The point defect Sn_Zn in zinc-blende ZnS (1 out of 16) was studied in r²SCAN+rVV10, where its substitutional energy equals 2.63 eV.
Ca2Ge3O8 [C2/m] was studied in SevenNet-l3i5 (machine-learned potential) (remark: without LO-TO splitting), where its highest-frequency Γ mode without LO–TO splitting equals 666 cm-1.
Within DFT-PBEsol, the point defect Cr_Al in rhombohedral BiAlO3 [R3c] (1 out of 8) is found to have a substitutional energy of 2.89 eV.
Cs2NaVO4 [P21/m] was studied in DFT-r2SCAN, where its formation energy equals -2.39 eV atom⁻¹.
Cd4HgSeTe4 [Cm] was studied in DFT-PBEsol, where its unit-cell edge length a equals 7.832 Å, its lattice parameter b equals 4.540 Å, its unit cell dimension c equals 18.61 Å, its calculated density equals 6.280 g/cc, its average distance from each atom to its closest neighbor equals 2.751 Å and its average distance from Cd to its 4 nearest neighbors equals 2.766 Å.
Within DFT (LDA), a Sc2TiNbGe2(001) slab [P-4m2] (slab thickness = 7.3 Å) is found to have a D(E) averaged from about 0.2 eV below to about 0.2 eV above EF of 0.618 states/eV per atom.
BaTiAs2O8 [P-3] was studied in SevenNet-l3i5 (machine-learned potential), where its formation energy equals -2.06 eV atom⁻¹.
Within EAM (force field), NiCu4Al2 [Cm] is found to have a bulk modulus K of 80 GPa.
Within optB86b-vdW, the (11-20) surface of Pb3SSe2 [P-3m1] (6.4 Å film) is found to have an electron work function of 4.47 eV.
Within WC, the point defect V_Au^0 in MgYAu2 [P4/mmm] (32 atoms per supercell, pure elements as reference) (remark: doubtful: it includes the strain energy of another functional's geometry) is found to have a defect formation enthalpy ΔHf of 1.88 eV.
Within DFT-PBEsol, a sheet of AlGeTe3 is found to have an electron work function of 5.05 eV.
Within PET-MAD-S 1.6 (machine-learned potential), Nb3Ru4Ga [R-3m] is found to have a single-crystal elastic constant C44 of 62.06 GPa and an isotropic Poisson ratio (VRH) of 0.345.
Within r²SCAN+D3(BJ)+SOC, a Ca4RhAu3(10-10) slab [R-3m] (slab thickness = 7.2 Å) (remark: doubtful) is found to have a D(E) averaged from about 0.2 eV below to about 0.2 eV above EF of 0.348 states/eV per atom.
an InGaAsSb(11-20) slab [P3m1] (slab thickness = 4.3 Å) was studied in optB88-vdW, where its calculated energy gap equals 1.53 eV.
Within DFT-HSE06, the point defect Cu_In in L12 Ag3In (1 out of 8) is found to have a D(E) averaged from about 0.4 eV below to about 0.4 eV above EF of 0.252 states/eV per atom.
Within optB86b-vdW, the point defect Br_S in Rh3Bi2S2 [I213] (1 out of 8) is found to have a D(E) averaged from about 0.4 eV below to about 0.4 eV above EF of 0.514 states/eV per atom.
Pt5Zn4Ga [P4/mmm] was studied in HISS, where its calculated energy gap equals 0.00 eV.
Within DFT (LDA), the point defect Si_Al (site 3 of 4) in Ca3YAl8 [P3m1] (1 out of 24) is found to have a D(E) averaged from about 0.4 eV below to about 0.4 eV above EF of 0.524 states/eV per atom.
Within PET-OMat-S (machine-learned potential), Y4RuNi3 [P4/mmm] is found to have a lowest Γ-point phonon frequency excluding acoustic modes (imaginary reported as negative) of 47.31 cm-1.
a Ga4AlN3P2(100) slab [C2] (slab thickness = 3.8 Å) was studied in PBEsol+D3, where its E_vac − E_VBM equals 4.76 eV.
A neutral Si vacancy (5-fold site) in La2Ir4CuSi3 [P-4m2] (30-atom cell) was studied in DFT-PBEsol, where its D(E) averaged from about 0.4 eV below to about 0.4 eV above EF equals 0.485 states/eV per atom.
Ba2Ca2P2O [I4/mmm] was studied in WC (remark: doubtful: it includes the strain energy of another functional's geometry), where its formation energy equals -1.72 eV atom⁻¹.
The point defect V_Se^0 (site 1 of 5) in TaPt2SSe5 [Cm] (36 atoms per supercell, pure elements as reference) was studied in r²SCAN+D3(BJ) (remark: doubtful: a reported test of magnetic order or of stability may not show what is said of it), where its defect formation enthalpy ΔHf equals 0.35 eV.
A (110) surface slab of HfPtNiIn (t ≈ 9 Å, outermost In atoms replaced with Sn) was studied in optB88-vdW, where its electron work function equals 4.48 eV.
Nb2Ni3Si [R-3m] was studied in DFT-r2SCAN, where its unit-cell edge length a equals 4.804 Å and its unit cell dimension c equals 11.54 Å.
Within r²SCAN+rVV10+SOC, Ta5MoPt10 [Immm] (remark: doubtful: it includes the strain energy of another functional's geometry) is found to have an E_mix (ref. Mo3Pt5 and Ta3Pt5, both Cmmm) of -60.57 meV per atom.
PtNi4 [I4/m] was studied in DFT (LDA), where its total magnetic moment per atom equals 0.55 μB per atom.
Mn substituting for Li in LiCu3TiTe4 [P-43m] (1 in 4) was studied in BEEF-vdW, where its net spin magnetic moment per cell equals 3.999 μB and its largest local spin magnetic moment μ_spin equals 3.865 μB.
Within DFT-r2SCAN, SrPdNiSb2 [P4/nmm] is found to have a D(E) averaged from about 0.4 eV below to about 0.4 eV above EF of 0.526 states/eV per atom.
A (001) film of Cr2ZrS4 (about 11 Å thick (on the ordered crystal's own axes), with Se for the outermost S) was studied in DFT-PBEsol, where its average distance from each atom to its closest neighbor equals 2.354 Å, its thickness between the outermost atoms equals 8.643 Å and its nearest-neighbor distance between a substituted site and the rest of the film equals 2.545 Å.
a MgCd2Hg2Te5(010) slab [Imm2] (slab thickness = 9.2 Å) was studied in DFT-HSE06, where its specific surface energy equals 0.21 J/m².
Within DFT-r2SCAN, a ZrTiCu(100) slab [P4/nmm] (slab thickness = 7.6 Å) is found to have an average distance from each atom to its closest neighbor of 2.678 Å, a height difference between the highest and lowest nuclei in the film of 6.055 Å and a smallest interatomic separation of 2.554 Å.